Relaxed structures from a DFT study of C on Si's site at the C core of the basal 90° Shockley partial in SiC (P63mc)

They can include metastable forms and reference structures, such as a clean host or a free molecule. Learned potentials proposed many of the starting structures, and made any amorphous part.

The defect in the dipole's cell (C449Si447), relaxed in r2SCAN:
896
Lattice="19.5527 -20.1928 -1.5565 17.7566 20.1928 1.5522 0 0 12.3107" pbc="T T T"
C 8.887 -5.504 -0.06
Si 8.956 -2.37 -0.137
C 17.583 -17.965 -0.016
Si 19.375 -17.342 -0.012
C 19.458 -15.449 -0.012
Si 15.94 -14.795 -0.012
Si 21.247 -14.825 -0.013
C 15.971 -12.904 -0.012
C 21.285 -12.922 -0.014
Si 14.206 -12.274 -0.012
Si 19.513 -12.288 -0.013
Si 24.857 -12.317 -0.02
C 14.204 -10.4 -0.012
C 19.521 -10.395 -0.012
C 24.867 -10.403 -0.014
Si 12.428 -9.789 -0.013
Si 17.742 -9.764 -0.011
Si 23.085 -9.758 -0.012
Si 28.434 -9.765 -0.016
C 12.409 -7.914 -0.018
C 17.718 -7.871 -0.009
C 23.076 -7.847 -0.009
C 28.442 -7.834 -0.009
Si 8.881 -7.352 -0.035
Si 14.167 -7.277 -0.01
Si 19.488 -7.24 -0.009
Si 24.858 -7.2 -0.008
Si 30.235 -7.207 -0.017
C 14.121 -5.397 -0.005
C 19.432 -5.349 -0.007
C 24.828 -5.287 -0.003
C 30.261 -5.289 -0.021
Si 10.637 -4.885 -0.014
Si 5.413 -4.808 -0.021
Si 15.866 -4.743 -0.004
Si 21.198 -4.706 -0.008
Si 32.083 -4.689 -0.012
Si 26.618 -4.619 0.031
C 10.632 -3.055 0.002
C 5.498 -2.921 -0.018
C 15.756 -2.851 0.004
C 21.079 -2.81 -0.01
C 32.166 -2.783 -0.018
Si 3.795 -2.238 0.008
Si 13.966 -2.243 0.008
Si 19.258 -2.196 -0.004
Si 24.638 -2.116 0.012
Si 30.376 -2.108 -0.029
C 13.731 -0.357 0.042
C 19.045 -0.311 -0.001
C 36.017 -0.303 -0.008
C 26.562 -2.684 0.091
C 4.06 -0.348 0.066
Si 5.94 0.239 0.117
Si 11.924 0.255 0.095
Si 27.168 0.537 0.371
C 9.437 0.16 1.263
C 8.069 -3.042 1.38
Si 25.076 0.534 1.404
C 9.033 1.923 1.392
C 20.237 -17.98 1.53
C 22.124 -15.468 1.527
C 16.808 -15.432 1.526
Si 23.925 -14.856 1.519
Si 18.587 -14.808 1.525
C 13.326 -12.882 1.528
C 18.624 -12.912 1.526
C 23.956 -12.944 1.52
Si 16.857 -12.28 1.526
Si 22.181 -12.297 1.524
C 11.549 -10.409 1.527
C 16.859 -10.396 1.527
C 22.192 -10.396 1.526
C 27.541 -10.414 1.522
Si 9.772 -9.807 1.524
Si 15.083 -9.774 1.527
Si 20.409 -9.762 1.528
Si 25.762 -9.758 1.525
C 9.764 -7.942 1.512
C 15.06 -7.889 1.526
C 20.39 -7.862 1.53
C 25.762 -7.835 1.529
Si 11.527 -7.324 1.527
Si 16.821 -7.253 1.529
Si 22.166 -7.226 1.53
Si 27.549 -7.19 1.534
C 6.256 -5.459 1.515
C 11.504 -5.463 1.531
C 16.766 -5.367 1.532
C 22.116 -5.331 1.532
C 27.557 -5.269 1.547
Si 8.028 -4.884 1.464
Si 13.228 -4.775 1.531
Si 18.521 -4.724 1.532
Si 23.89 -4.676 1.534
Si 29.385 -4.657 1.532
C 2.893 -2.871 1.538
C 13.138 -2.873 1.543
C 18.402 -2.83 1.535
C 23.771 -2.782 1.536
C 29.455 -2.759 1.533
Si 6.388 -2.343 1.523
Si 11.353 -2.282 1.526
Si 16.597 -2.213 1.542
Si 21.933 -2.175 1.533
Si 33.12 -2.173 1.526
C 1.353 -0.317 1.548
C 21.686 -0.292 1.531
C 33.364 -0.28 1.499
Si 19.886 0.329 1.541
Si 35.167 0.336 1.522
Si 29.927 0.395 1.523
C 3.361 2.193 1.547
C 19.722 2.221 1.543
Si 10.755 2.714 1.513
Si 5.193 2.791 1.539
Si 16.151 2.823 1.547
Si 21.466 2.865 1.54
Si 31.86 2.894 1.543
C 10.682 4.633 1.532
C 5.254 4.691 1.534
C 16.067 4.714 1.543
C 21.395 4.75 1.545
C 31.922 4.78 1.542
Si 7.065 5.289 1.508
Si 12.465 5.305 1.54
Si 17.837 5.356 1.543
Si 28.426 5.458 1.548
C 7.081 7.217 1.527
C 12.442 7.219 1.541
C 17.798 7.252 1.543
C 23.118 7.283 1.547
C 28.426 7.323 1.543
Si 10.655 7.849 1.538
Si 16.013 7.871 1.543
Si 21.342 7.888 1.544
Si 26.651 7.916 1.548
C 10.658 9.769 1.542
C 16.008 9.766 1.544
C 21.329 9.766 1.542
C 26.644 9.777 1.538
Si 14.23 10.402 1.543
Si 19.559 10.397 1.543
Si 24.867 10.384 1.54
C 14.253 12.309 1.546
C 19.574 12.288 1.543
C 24.865 12.251 1.535
Si 16.042 12.93 1.546
Si 21.349 12.901 1.541
C 16.098 14.824 1.548
C 21.393 14.783 1.541
Si 17.895 15.45 1.547
Si 16.261 17.995 1.55
Si 27.661 -2.093 1.607
C 10.958 -0.341 1.595
C 16.371 -0.327 1.559
Si 3.162 0.301 1.561
Si 14.544 0.291 1.584
C 14.379 2.183 1.553
C 30.084 2.288 1.558
C 24.909 2.386 1.552
Si 26.662 2.991 1.602
C 26.665 4.847 1.573
Si 23.146 5.404 1.551
C 18.009 17.347 1.552
C 6.821 -0.501 1.719
C 28.156 -0.239 1.737
C 8.395 -0.447 2.311
Si 8.834 -2.337 2.883
Si 8.883 -7.341 3.047
C 8.881 -5.482 3.022
Si 24.679 -2.12 3.045
C 24.405 -0.237 3.001
C 30.821 -0.249 3.014
Si 22.548 0.36 3.05
Si 7.966 2.671 2.959
C 7.968 4.613 3.016
C 17.579 -17.964 3.064
Si 19.371 -17.341 3.066
C 19.455 -15.448 3.065
Si 15.951 -14.781 3.066
Si 21.245 -14.824 3.064
C 15.978 -12.896 3.066
C 21.284 -12.921 3.063
Si 14.209 -12.276 3.068
Si 19.512 -12.288 3.065
Si 24.859 -12.318 3.056
C 14.206 -10.402 3.067
C 19.52 -10.395 3.067
C 24.869 -10.404 3.063
Si 12.431 -9.793 3.065
Si 17.741 -9.765 3.067
Si 23.086 -9.759 3.065
Si 28.433 -9.764 3.064
C 12.416 -7.925 3.06
C 17.717 -7.872 3.068
C 23.076 -7.847 3.068
C 28.442 -7.833 3.074
Si 14.169 -7.279 3.063
Si 19.487 -7.241 3.069
Si 24.858 -7.201 3.068
Si 30.235 -7.207 3.075
C 14.125 -5.399 3.063
C 19.43 -5.351 3.071
C 24.83 -5.29 3.069
C 30.263 -5.29 3.084
Si 5.413 -4.813 3.061
Si 10.619 -4.831 3.051
Si 15.867 -4.742 3.071
Si 21.195 -4.708 3.07
Si 32.089 -4.697 3.074
Si 26.621 -4.622 3.075
C 5.503 -2.933 3.065
C 10.582 -2.938 3.062
C 15.755 -2.848 3.077
C 21.073 -2.815 3.071
C 32.185 -2.802 3.078
C 26.57 -2.689 3.078
Si 3.793 -2.247 3.074
Si 13.96 -2.241 3.085
Si 19.255 -2.198 3.074
Si 30.414 -2.112 3.069
C 4.002 -0.351 3.094
C 13.648 -0.362 3.127
C 19.035 -0.314 3.073
C 36.007 -0.301 3.073
Si 5.807 0.237 3.115
Si 0.512 0.321 3.09
Si 17.233 0.313 3.085
Si 32.566 0.361 3.051
C 6.083 2.125 3.059
C 11.664 2.127 3.096
C 17.067 2.206 3.083
C 22.352 2.247 3.082
C 32.713 2.256 3.075
C 27.527 2.377 3.149
Si 2.494 2.829 3.088
Si 13.451 2.784 3.093
Si 18.822 2.844 3.08
Si 24.069 2.929 3.101
Si 34.488 2.871 3.075
Si 29.277 2.999 3.093
C 13.377 4.681 3.082
C 18.74 4.731 3.081
C 24.03 4.801 3.101
C 29.3 4.851 3.082
Si 9.764 5.267 3.062
Si 15.156 5.336 3.082
Si 20.499 5.374 3.083
Si 25.782 5.445 3.107
Si 31.071 5.437 3.081
C 9.76 7.2 3.075
C 15.122 7.239 3.082
C 20.463 7.263 3.082
C 25.77 7.312 3.091
Si 7.981 7.855 3.068
Si 13.333 7.858 3.081
Si 18.683 7.879 3.082
Si 23.994 7.904 3.086
Si 29.31 7.919 3.082
C 13.332 9.766 3.082
C 18.673 9.766 3.082
C 23.984 9.771 3.08
Si 11.554 10.417 3.081
Si 16.899 10.4 3.082
Si 22.211 10.391 3.081
C 11.569 12.342 3.085
C 16.92 12.298 3.084
C 22.217 12.27 3.079
Si 18.701 12.919 3.083
Si 23.99 12.868 3.073
Si 13.368 12.951 3.083
C 18.756 14.808 3.085
C 13.413 14.851 3.084
Si 20.542 15.429 3.082
Si 15.224 15.467 3.086
C 15.332 17.366 3.087
Si 18.916 17.98 3.092
Si 11.753 0.235 3.192
Si 27.875 0.564 3.443
Si 8.39 0.224 4.252
Si 8.026 -4.857 4.55
C 8.07 -2.987 4.481
Si 29.971 0.54 4.472
C 8.816 2.084 4.508
C 20.237 -17.979 4.603
C 22.124 -15.466 4.6
C 16.806 -15.434 4.605
Si 23.925 -14.853 4.594
Si 18.586 -14.81 4.605
C 13.323 -12.888 4.607
C 18.624 -12.913 4.605
C 23.957 -12.942 4.596
Si 16.857 -12.28 4.606
Si 22.181 -12.297 4.601
C 11.55 -10.409 4.604
C 16.859 -10.396 4.607
C 22.192 -10.396 4.604
C 27.539 -10.414 4.599
Si 9.773 -9.808 4.599
Si 15.083 -9.772 4.605
Si 20.409 -9.761 4.605
Si 25.761 -9.757 4.603
C 9.766 -7.944 4.585
C 15.059 -7.887 4.604
C 20.391 -7.86 4.607
C 25.76 -7.832 4.608
Si 11.527 -7.321 4.591
Si 16.821 -7.253 4.607
Si 22.169 -7.223 4.607
Si 27.544 -7.181 4.613
C 6.262 -5.455 4.594
C 11.506 -5.456 4.585
C 16.766 -5.368 4.609
C 22.122 -5.325 4.609
C 27.534 -5.245 4.625
Si 13.245 -4.795 4.606
Si 18.521 -4.725 4.61
Si 23.901 -4.67 4.607
Si 29.339 -4.605 4.609
C 2.899 -2.863 4.617
C 13.178 -2.915 4.617
C 18.402 -2.832 4.613
C 23.805 -2.766 4.599
C 29.337 -2.631 4.605
Si 11.415 -2.36 4.632
Si 6.388 -2.293 4.597
Si 16.599 -2.215 4.616
Si 21.944 -2.173 4.603
Si 33.131 -2.174 4.608
C 1.376 -0.317 4.634
C 16.384 -0.33 4.62
C 21.685 -0.293 4.58
C 33.365 -0.282 4.605
Si 14.568 0.289 4.634
Si 19.883 0.328 4.602
Si 35.164 0.338 4.615
Si 25.115 0.387 4.6
C 3.378 2.186 4.628
C 14.394 2.182 4.625
C 19.717 2.221 4.617
C 24.957 2.285 4.633
C 30.142 2.391 4.621
Si 10.689 2.694 4.603
Si 5.214 2.776 4.62
Si 16.158 2.825 4.622
Si 21.46 2.865 4.618
Si 31.893 2.937 4.617
C 10.659 4.623 4.613
C 5.263 4.681 4.612
C 16.071 4.714 4.62
C 21.392 4.751 4.621
C 26.662 4.834 4.649
C 31.942 4.809 4.618
Si 7.072 5.278 4.583
Si 12.455 5.298 4.618
Si 17.839 5.357 4.62
Si 23.14 5.417 4.627
Si 28.426 5.448 4.631
C 7.085 7.211 4.601
C 12.437 7.216 4.619
C 17.799 7.252 4.621
C 23.114 7.291 4.624
C 28.426 7.316 4.623
Si 10.654 7.851 4.614
Si 16.014 7.871 4.62
Si 21.339 7.891 4.622
Si 26.651 7.915 4.627
C 10.658 9.77 4.618
C 16.008 9.766 4.621
C 21.328 9.768 4.62
C 26.644 9.775 4.617
Si 14.23 10.404 4.62
Si 19.558 10.398 4.621
Si 24.869 10.385 4.617
C 14.252 12.312 4.622
C 19.573 12.288 4.621
C 24.868 12.256 4.612
Si 16.042 12.931 4.622
Si 21.348 12.9 4.619
C 16.098 14.826 4.624
C 21.392 14.781 4.619
Si 17.895 15.452 4.625
C 18.009 17.35 4.63
Si 16.258 17.995 4.628
Si 27.378 -2.065 4.673
C 6.639 -0.401 4.651
Si 3.202 0.296 4.654
Si 26.668 2.973 4.676
C 26.892 -0.233 4.798
C 11.017 -0.531 4.851
C 9.486 -0.552 5.514
Si 8.976 -2.379 5.97
C 17.584 -17.965 6.139
Si 19.376 -17.343 6.143
C 19.459 -15.449 6.143
Si 15.941 -14.794 6.143
Si 21.248 -14.826 6.142
C 15.971 -12.904 6.144
C 21.286 -12.923 6.141
Si 14.206 -12.273 6.144
Si 19.514 -12.288 6.143
Si 24.856 -12.314 6.135
C 14.204 -10.399 6.143
C 19.521 -10.395 6.144
C 24.866 -10.402 6.141
Si 12.429 -9.789 6.142
Si 17.742 -9.764 6.145
Si 23.085 -9.758 6.143
Si 28.433 -9.765 6.14
C 12.41 -7.915 6.138
C 17.718 -7.871 6.146
C 23.075 -7.846 6.146
C 28.442 -7.834 6.147
Si 8.882 -7.348 6.12
Si 14.169 -7.28 6.145
Si 19.488 -7.24 6.146
Si 24.857 -7.2 6.147
Si 30.235 -7.207 6.138
C 8.889 -5.497 6.091
C 14.127 -5.403 6.149
C 19.432 -5.349 6.148
C 30.261 -5.289 6.134
Si 10.644 -4.883 6.138
Si 5.415 -4.807 6.131
Si 21.197 -4.706 6.147
Si 32.083 -4.69 6.143
C 5.504 -2.919 6.13
C 21.079 -2.81 6.145
C 32.166 -2.784 6.138
Si 30.376 -2.108 6.126
C 24.228 -0.261 6.104
C 36.02 -0.303 6.146
C 30.645 -0.216 6.079
Si 22.483 0.35 6.13
Si 32.5 0.371 6.123
C 11.689 2.124 6.147
Si 7.962 2.719 6.091
C 7.964 4.64 6.126
Si 9.763 5.283 6.146
Si 7.98 7.857 6.146
C 24.828 -5.287 6.152
Si 15.87 -4.746 6.151
Si 26.618 -4.619 6.186
C 10.653 -3.052 6.151
C 15.768 -2.855 6.159
C 26.562 -2.684 6.247
Si 13.984 -2.251 6.163
Si 3.801 -2.237 6.16
Si 19.257 -2.197 6.151
Si 24.638 -2.116 6.168
C 13.776 -0.364 6.186
C 4.08 -0.346 6.214
C 19.042 -0.312 6.152
Si 11.987 0.234 6.236
Si 0.51 0.322 6.161
Si 17.225 0.311 6.166
C 6.112 2.137 6.176
C 17.063 2.204 6.164
C 22.343 2.246 6.152
C 32.701 2.257 6.154
C 27.514 2.353 6.227
Si 2.493 2.832 6.161
Si 13.464 2.797 6.156
Si 18.821 2.841 6.16
Si 24.064 2.934 6.155
Si 29.268 2.947 6.175
Si 34.484 2.868 6.156
C 13.383 4.69 6.157
C 18.739 4.729 6.16
C 24.027 4.803 6.159
C 29.293 4.82 6.168
Si 15.16 5.34 6.158
Si 20.499 5.373 6.161
Si 25.782 5.443 6.181
Si 31.064 5.426 6.159
C 9.761 7.209 6.153
C 15.125 7.241 6.158
C 20.463 7.262 6.161
C 25.769 7.31 6.168
Si 13.335 7.86 6.156
Si 18.683 7.879 6.16
Si 23.994 7.904 6.163
Si 29.311 7.921 6.16
C 13.335 9.765 6.158
C 18.673 9.766 6.16
C 23.984 9.771 6.157
Si 11.556 10.413 6.158
Si 16.899 10.4 6.16
Si 22.212 10.392 6.158
C 11.575 12.331 6.163
C 16.92 12.299 6.161
C 22.219 12.273 6.157
Si 13.37 12.948 6.163
Si 18.702 12.92 6.16
Si 23.993 12.87 6.151
C 13.419 14.848 6.167
C 18.757 14.81 6.162
Si 20.544 15.432 6.161
Si 15.227 15.466 6.165
C 15.339 17.365 6.167
Si 18.921 17.981 6.171
Si 5.966 0.241 6.257
Si 27.168 0.537 6.527
Si 9.402 0.205 7.369
C 8.077 -3.026 7.52
Si 8.031 -4.873 7.613
Si 25.075 0.534 7.559
C 8.97 2.092 7.573
C 20.238 -17.981 7.685
C 22.125 -15.468 7.682
C 16.809 -15.432 7.681
Si 23.926 -14.856 7.676
Si 18.587 -14.808 7.681
C 13.326 -12.881 7.683
C 18.625 -12.912 7.681
C 23.957 -12.943 7.676
Si 16.857 -12.28 7.681
Si 22.181 -12.298 7.68
C 11.548 -10.408 7.682
C 16.86 -10.396 7.682
C 22.192 -10.396 7.682
C 27.54 -10.414 7.679
Si 9.772 -9.804 7.679
Si 15.084 -9.774 7.683
Si 20.409 -9.762 7.683
Si 25.761 -9.758 7.68
C 9.763 -7.938 7.667
C 15.06 -7.89 7.683
C 20.39 -7.862 7.685
C 25.762 -7.834 7.685
Si 11.528 -7.322 7.682
Si 16.821 -7.254 7.686
Si 22.166 -7.226 7.685
Si 27.549 -7.19 7.69
C 6.259 -5.453 7.669
C 11.507 -5.461 7.687
C 16.767 -5.368 7.69
C 22.116 -5.331 7.687
C 27.556 -5.269 7.702
Si 13.239 -4.783 7.687
Si 18.522 -4.724 7.689
Si 23.889 -4.676 7.689
Si 29.385 -4.657 7.688
C 2.897 -2.869 7.691
C 13.164 -2.893 7.701
C 18.404 -2.831 7.692
C 23.771 -2.782 7.691
C 29.455 -2.759 7.688
Si 6.381 -2.354 7.681
Si 11.394 -2.307 7.687
Si 16.601 -2.215 7.701
Si 21.932 -2.175 7.689
Si 33.121 -2.173 7.681
C 1.357 -0.317 7.699
C 16.379 -0.33 7.718
C 21.684 -0.293 7.686
C 33.365 -0.28 7.654
Si 3.167 0.301 7.713
Si 14.557 0.287 7.744
Si 19.883 0.328 7.697
Si 35.168 0.336 7.676
Si 29.927 0.395 7.679
C 3.362 2.192 7.7
C 14.379 2.18 7.709
C 19.721 2.221 7.698
C 30.084 2.289 7.713
C 24.909 2.386 7.707
Si 5.191 2.793 7.694
Si 10.752 2.759 7.674
Si 16.151 2.822 7.703
Si 21.466 2.865 7.696
Si 31.86 2.894 7.698
C 5.254 4.693 7.688
C 10.69 4.66 7.688
C 16.067 4.713 7.699
C 21.395 4.75 7.701
C 26.665 4.847 7.729
C 31.922 4.781 7.698
Si 7.062 5.301 7.666
Si 12.471 5.317 7.696
Si 17.837 5.356 7.698
Si 23.146 5.404 7.706
Si 28.426 5.458 7.703
C 7.081 7.224 7.683
C 12.445 7.227 7.696
C 17.798 7.251 7.698
C 23.118 7.283 7.703
C 28.426 7.323 7.698
Si 10.656 7.853 7.694
Si 16.013 7.871 7.698
Si 21.342 7.888 7.699
Si 26.651 7.917 7.704
C 10.659 9.771 7.697
C 16.008 9.766 7.699
C 21.33 9.767 7.697
C 26.644 9.778 7.694
Si 14.23 10.403 7.699
Si 19.559 10.398 7.698
Si 24.868 10.385 7.695
C 14.253 12.309 7.701
C 19.574 12.289 7.699
C 24.866 12.254 7.689
Si 16.042 12.93 7.701
Si 21.35 12.901 7.696
C 16.099 14.825 7.703
C 21.395 14.784 7.696
Si 17.896 15.451 7.702
C 18.011 17.347 7.707
Si 16.262 17.995 7.705
Si 27.661 -2.093 7.763
C 11.151 -0.418 7.757
Si 26.662 2.991 7.758
C 6.766 -0.521 7.916
C 28.156 -0.239 7.892
C 8.303 -0.531 8.66
Si 8.813 -2.356 9.066
Si 7.948 2.708 9.131
C 17.579 -17.964 9.219
Si 19.372 -17.342 9.222
C 19.456 -15.449 9.22
Si 15.951 -14.781 9.221
Si 21.245 -14.824 9.219
C 15.978 -12.896 9.222
C 21.284 -12.922 9.219
Si 14.209 -12.275 9.223
Si 19.512 -12.288 9.221
Si 24.86 -12.32 9.214
C 14.206 -10.402 9.223
C 19.52 -10.396 9.222
C 24.869 -10.405 9.219
Si 12.431 -9.793 9.22
Si 17.741 -9.765 9.223
Si 23.086 -9.759 9.221
Si 28.433 -9.764 9.22
C 12.416 -7.924 9.216
C 17.717 -7.872 9.224
C 23.076 -7.847 9.223
C 28.442 -7.833 9.229
Si 8.881 -7.335 9.202
Si 14.17 -7.279 9.221
Si 19.487 -7.241 9.225
Si 24.858 -7.201 9.224
Si 30.235 -7.207 9.231
C 8.878 -5.472 9.179
C 14.127 -5.401 9.224
C 19.43 -5.351 9.228
C 24.83 -5.29 9.225
C 30.263 -5.29 9.239
Si 5.413 -4.815 9.219
Si 10.618 -4.827 9.208
Si 15.868 -4.743 9.229
Si 21.195 -4.708 9.226
Si 32.089 -4.697 9.229
Si 26.621 -4.622 9.231
C 5.503 -2.938 9.226
C 10.576 -2.933 9.217
C 15.758 -2.849 9.238
C 21.073 -2.815 9.227
C 32.185 -2.802 9.233
C 26.57 -2.689 9.234
Si 3.792 -2.246 9.232
Si 13.965 -2.243 9.248
Si 19.255 -2.198 9.232
Si 24.679 -2.12 9.2
Si 30.414 -2.112 9.225
C 19.034 -0.314 9.231
C 36.008 -0.302 9.227
C 24.405 -0.237 9.156
C 30.822 -0.249 9.169
Si 0.513 0.321 9.243
Si 17.233 0.313 9.247
Si 22.548 0.36 9.205
Si 32.567 0.361 9.206
C 6.075 2.13 9.219
C 11.66 2.125 9.246
C 17.067 2.206 9.239
C 22.352 2.247 9.237
C 32.713 2.255 9.23
Si 2.495 2.828 9.244
Si 13.452 2.785 9.248
Si 18.822 2.844 9.235
Si 34.489 2.871 9.23
Si 29.277 2.999 9.248
C 7.96 4.632 9.185
C 13.377 4.683 9.237
C 18.74 4.731 9.237
C 29.3 4.852 9.238
Si 9.761 5.277 9.222
Si 15.157 5.336 9.238
Si 20.5 5.374 9.238
Si 31.071 5.437 9.237
C 9.76 7.205 9.231
C 15.123 7.24 9.237
C 20.463 7.263 9.238
C 25.769 7.312 9.246
Si 7.98 7.856 9.227
Si 13.334 7.861 9.237
Si 18.683 7.879 9.237
Si 23.994 7.905 9.241
Si 29.31 7.92 9.238
C 13.333 9.767 9.238
C 18.673 9.766 9.237
C 23.984 9.772 9.235
Si 11.553 10.418 9.237
Si 16.9 10.4 9.238
Si 22.212 10.392 9.236
C 11.569 12.342 9.24
C 16.921 12.299 9.239
C 22.218 12.272 9.234
Si 18.702 12.919 9.238
Si 23.991 12.871 9.228
Si 13.368 12.951 9.239
C 18.758 14.809 9.24
C 13.414 14.851 9.24
Si 20.544 15.429 9.237
Si 15.225 15.468 9.241
C 15.333 17.366 9.242
Si 18.919 17.98 9.245
C 13.678 -0.362 9.306
C 3.981 -0.349 9.257
Si 5.775 0.243 9.295
C 27.527 2.377 9.304
Si 24.069 2.929 9.257
C 24.03 4.801 9.256
Si 25.782 5.445 9.262
Si 11.794 0.231 9.359
Si 27.876 0.564 9.599
Si 8.347 0.212 10.518
Si 29.972 0.54 10.627
C 9.764 -7.943 10.74
Si 11.526 -7.32 10.747
C 11.502 -5.455 10.742
Si 8.026 -4.854 10.718
C 8.069 -2.983 10.667
C 21.686 -0.293 10.736
C 8.809 2.069 10.661
C 20.236 -17.979 10.76
C 22.123 -15.466 10.757
C 16.806 -15.434 10.76
Si 23.924 -14.854 10.751
Si 18.586 -14.81 10.76
C 13.323 -12.888 10.762
C 18.624 -12.913 10.76
C 23.955 -12.943 10.752
Si 16.857 -12.28 10.761
Si 22.181 -12.297 10.757
C 11.549 -10.409 10.759
C 16.859 -10.396 10.762
C 22.192 -10.396 10.759
C 27.54 -10.416 10.755
Si 9.773 -9.807 10.754
Si 15.083 -9.772 10.761
Si 20.41 -9.761 10.761
Si 25.762 -9.758 10.758
C 15.059 -7.887 10.762
C 20.392 -7.86 10.763
C 25.761 -7.833 10.763
Si 16.821 -7.253 10.763
Si 22.169 -7.224 10.763
Si 27.544 -7.181 10.768
C 6.262 -5.454 10.752
C 16.765 -5.367 10.767
C 22.123 -5.326 10.764
C 27.534 -5.245 10.781
Si 13.238 -4.789 10.763
Si 18.52 -4.724 10.767
Si 23.901 -4.67 10.762
Si 29.339 -4.605 10.764
C 2.897 -2.865 10.773
C 13.159 -2.905 10.776
C 18.401 -2.831 10.771
C 23.805 -2.767 10.755
C 29.338 -2.631 10.76
Si 11.385 -2.35 10.799
Si 6.378 -2.291 10.763
Si 16.598 -2.214 10.777
Si 21.944 -2.173 10.759
Si 33.131 -2.174 10.763
Si 27.378 -2.065 10.829
C 6.586 -0.399 10.835
C 1.367 -0.317 10.792
C 16.384 -0.328 10.787
C 33.365 -0.282 10.76
Si 3.188 0.296 10.816
Si 14.568 0.291 10.808
Si 19.884 0.328 10.759
Si 35.165 0.337 10.77
Si 25.116 0.387 10.755
C 3.375 2.186 10.787
C 14.397 2.184 10.781
C 19.717 2.221 10.773
C 24.957 2.285 10.788
C 30.142 2.391 10.776
Si 10.686 2.689 10.76
Si 5.211 2.777 10.782
Si 16.159 2.826 10.777
Si 21.46 2.865 10.773
Si 31.893 2.937 10.772
Si 26.668 2.973 10.831
C 10.657 4.619 10.766
C 5.262 4.681 10.771
C 16.071 4.715 10.776
C 21.392 4.751 10.776
C 26.662 4.834 10.804
C 31.942 4.809 10.773
Si 7.073 5.271 10.752
Si 12.454 5.296 10.773
Si 17.84 5.358 10.776
Si 23.14 5.417 10.782
Si 28.426 5.448 10.786
C 7.086 7.207 10.765
C 12.437 7.215 10.773
C 17.8 7.253 10.776
C 23.114 7.291 10.779
C 28.426 7.317 10.779
Si 10.653 7.85 10.772
Si 16.014 7.872 10.776
Si 21.339 7.892 10.777
Si 26.651 7.916 10.782
C 10.658 9.77 10.775
C 16.008 9.766 10.776
C 21.328 9.769 10.775
C 26.643 9.776 10.771
Si 14.23 10.404 10.776
Si 19.558 10.398 10.776
Si 24.869 10.387 10.772
C 14.252 12.312 10.778
C 19.573 12.288 10.777
C 24.867 12.258 10.767
Si 16.042 12.931 10.778
Si 21.348 12.9 10.774
C 16.098 14.826 10.779
C 21.392 14.781 10.775
Si 17.896 15.452 10.779
C 18.01 17.35 10.784
Si 16.258 17.995 10.782
C 10.952 -0.523 11.039
C 26.892 -0.233 10.954
C 9.409 -0.519 11.875
C 30.645 -0.216 12.234
C 24.229 -0.261 12.259
Si 0.506 0.322 12.319
Si 17.228 0.313 12.325
Si 22.485 0.351 12.285
Si 32.5 0.371 12.279
C 6.107 2.13 12.336
C 11.7 2.134 12.293
C 17.065 2.206 12.32
C 22.343 2.246 12.308
C 32.701 2.257 12.309
Si 7.979 2.658 12.262
Si 2.491 2.832 12.319
Si 13.467 2.799 12.309
Si 18.822 2.842 12.315
Si 24.064 2.934 12.31
Si 29.268 2.947 12.331
Si 34.484 2.868 12.311
C 7.973 4.604 12.296
C 13.384 4.69 12.312
C 18.74 4.73 12.315
C 24.027 4.803 12.314
C 29.293 4.82 12.324
Si 9.763 5.268 12.305
Si 15.16 5.341 12.313
Si 20.5 5.373 12.316
Si 25.782 5.443 12.336
Si 31.064 5.426 12.314
C 9.761 7.201 12.309
C 15.124 7.241 12.314
C 20.463 7.263 12.316
C 25.769 7.31 12.323
Si 7.981 7.854 12.304
Si 13.334 7.857 12.312
Si 18.683 7.879 12.315
Si 23.994 7.904 12.318
Si 29.31 7.921 12.315
C 13.334 9.763 12.314
C 18.673 9.766 12.315
C 23.984 9.771 12.312
Si 11.556 10.412 12.314
Si 16.899 10.4 12.315
Si 22.212 10.392 12.313
C 11.575 12.33 12.318
C 16.92 12.299 12.317
C 22.219 12.273 12.312
Si 13.37 12.948 12.319
Si 18.702 12.92 12.316
Si 23.993 12.871 12.308
C 13.419 14.848 12.322
C 18.757 14.81 12.317
Si 20.543 15.431 12.316
Si 15.228 15.466 12.32
C 15.339 17.365 12.322
Si 18.919 17.98 12.327
C 27.514 2.354 12.383
